{"formula": "rhombohedral SnPbHf2O6", "sg": "R3m", "xc": "revTPSS", "remark": "doubtful: it includes the strain energy of another functional's geometry", "enthalpy of mixing ΔH_mix from the R3c end members PbHfO3 and SnHfO3 [meV atom⁻¹]": 3.501}